## bare CoSi2(111), ending in a Si-Co-Si trilayer, N atom (bonded to H, and to 3 Si of the surface) of intact adsorbed NH, coverage 0.91 per nm²
PBEsol ΔSCF on r²SCAN+rVV10 geometries results
remark: its lab check passed, but had no case like this; a bond of the surface opens
core-level N 1s binding energy (from the Fermi level, calibrated to one measured line): 398.33 eV

## sandwich of non-crystalline Ta₂O₅ between TiN(001) slabs (oxygen content raised by 5.2 atoms per nm²), N atom (bonded to 6 Ti at 2.07 to 2.36 Å; 2.2 Å into the electrode from the electrode's outer plane) in a stack
PBEsol ΔSCF on r²SCAN geometries results
remark: atoms' shifts narrowly missed their lab check; one small model of the interface
core-level N 1s binding energy (from the Fermi level, calibrated to one measured line): 397.18 eV
core-level N 1s binding-energy shift (relative to the mean line inside the electrode): -0.29 eV
initial-state part of the N 1s shift (relative to the mean line inside the electrode): -0.23 eV
final-state (screening) part of the N 1s shift (relative to the mean line inside the electrode): -0.06 eV